First-principles data

| Compound | Space group | Functional | Remark | ΔH_mix relative to Na2Pd3O4 (Immm) and Li2Pd3O4 (Immm) [meV/atom] |
|---|---|---|---|---|
| NaLiPd3O4 | Imm2, orthorhombic | r²SCAN | doubtful: the cell and its end members may not have kept one structure | 7.052 |